Simulation summary

SnGaPd<sub>4</sub>Mg<sub>2</sub> (space group R-3m) | r2SCAN meta-GGA | wavelength at the reflectance minimum: 460 nm | reflectivity at the bottom of the spectral dip: 20 %
InPtMg<sub>2</sub>La (space group I4mm) | r2SCAN meta-GGA | wavelength at the reflectance minimum: 420 nm | reflectivity at the bottom of the spectral dip: 44 %
TaBa<sub>2</sub>O<sub>4</sub> (space group I4/mmm) | r2SCAN meta-GGA | wavelength at the reflectance minimum: 550 nm | reflectivity at the bottom of the spectral dip: 4 %
Cu<sub>3</sub>RhMg<sub>4</sub> (space group P4/mmm) | r2SCAN meta-GGA | wavelength at the reflectance minimum: 570 nm | reflectivity at the bottom of the spectral dip: 62 %
Tc<sub>2</sub>N (space group P6<sub>3</sub>/mmc) | r2SCAN meta-GGA | wavelength at the reflectance minimum: 740 nm | reflectivity at the bottom of the spectral dip: 53 %
Ti<sub>2</sub>CSb (space group R-3m) | r2SCAN meta-GGA | wavelength at the reflectance minimum: 450 nm | reflectivity at the bottom of the spectral dip: 38 %
NiScBN (space group P4/nmm) | r2SCAN meta-GGA | wavelength at the reflectance minimum: 590 nm | reflectivity at the bottom of the spectral dip: 31 %
BaAl5 (space group P6/mmm) | r2SCAN meta-GGA | wavelength at the reflectance minimum: 740 nm | reflectivity at the bottom of the spectral dip: 62 %
PtWZr<sub>2</sub> (space group P4/mmm) | r2SCAN meta-GGA | wavelength at the reflectance minimum: 720 nm | reflectivity at the bottom of the spectral dip: 56 %
Pd<sub>2</sub>Zr (space group I4/mmm) | r2SCAN meta-GGA | wavelength at the reflectance minimum: 720 nm | reflectivity at the bottom of the spectral dip: 37 %
GaCo<sub>4</sub>Fe<sub>3</sub> (space group P4/mmm) | r2SCAN meta-GGA | wavelength at the reflectance minimum: 460 nm | reflectivity at the bottom of the spectral dip: 53 %
PtCa<sub>3</sub>Si<sub>3</sub> (space group C2/m) | r2SCAN meta-GGA | wavelength at the reflectance minimum: 690 nm | reflectivity at the bottom of the spectral dip: 35 %